DFT results

1. monoclinic La$_{6}$CoBi$_{2}$ (P2$_{1}$/c): r²SCAN net magnetization 0.12 μ_B/atom